Computed values

SevenNet-l3i5 (machine-learned potential) run on ZnCoSi2As2 [R3m] (remark: doubtful: it relaxed to a cell whose proportions differ from the given one's by over 8%) finished: ΔHf = -0.12 eV per atom
PBE run on cadmium sulfide (CdS) [P6_3mc] finished: ΔHf = -0.66 eV per atom; vs experiment: CdS (greenockite, P63mc): formation enthalpy = -161.9 kJ/mol (298.15 K)
PBE run on barium chromium vanadium sulfide Ba2CrVS6 [P-3m1] (remark: doubtful: it includes the strain energy of another functional's geometry) finished: ΔHf = -1.28 eV per atom
PBE run on cubic lead zirconate [Pm-3m] finished: ΔHf = -2.46 eV per atom
MACE-MPA-0 (machine-learned potential) run on InScC3N6 [R3c] finished: ΔHf = -0.43 eV per atom
LDA run on cadmium magnesium fluoride Cd2MgF6 [P-3m1] finished: ΔHf = -2.92 eV per atom
PBE run on Al4AsP3 [P-43m] finished: ΔHf = -0.59 eV per atom
LDA run on Nb4AsP3 [Cc], ordered, space group Cc, 50% unlike pairs finished: ΔHf = -1.01 eV per atom
r2SCAN run on Zr4Al2CN [P-3m1] (remark: doubtful: it includes the strain energy of another functional's geometry) finished: ΔHf = -1.00 eV per atom
PBE run on Ta2O5 [Cmmm] finished: ΔHf = -2.97 eV per atom; vs experiment: Ta2O5 (β): formation enthalpy = -489 kcal/mol (powder, 298.15 K, combustion bomb calorimetry)
MACE-MPA-0 (machine-learned potential) run on titanium niobium nitride Ti2NbN3 [Cmcm] finished: ΔHf = -1.51 eV per atom
LDA run on SnGe3Te4 [Pm] (remark: doubtful: it includes the strain energy of another functional's geometry) finished: ΔHf = -0.06 eV per atom
PBEsol run on VRu5Co4 [P4/mmm] finished: ΔHf = 0.20 eV per atom
PBEsol run on Ca2AgO6I [Fm-3m] finished: ΔHf = -1.41 eV per atom
PBE run on Be8NbCr3 intermetallic [P3m1] finished: ΔHf = -0.19 eV per atom
PBE+U run on copper chromium niobium oxide Cu2CrNb2O8 [C2/c] finished: ΔHf = -2.25 eV per atom
PET-OMat-S (machine-learned potential) run on ZnCdSeTe [R3m] finished: ΔHf = -0.31 eV per atom
PBEsol run on Ni4AgPdSn2 intermetallic [R3m] finished: ΔHf = -0.09 eV per atom
PET-OMAD-S (machine-learned potential) run on InAlAsSb [Pmm2] finished: ΔHf = -0.17 eV per atom
PBEsol+D3(BJ) run on cesium copper sulfide CsCu3S2 [C2/m] finished: ΔHf = -0.60 eV per atom
rev-vdW-DF2 run on AuCuNiSn intermetallic [Pmn2_1] finished: ΔHf = -0.07 eV per atom
r2SCAN run on TiSnS3Se [P3m1] (remark: doubtful: it includes the strain energy of another functional's geometry) finished: ΔHf = -0.68 eV per atom
SevenNet-l3i5 (machine-learned potential) run on GaAlO3 [Cm] finished: ΔHf = -2.42 eV per atom
rev-vdW-DF2 run on tungsten rhenium sulfide WReS4 [P-6m2] finished: ΔHf = -0.67 eV per atom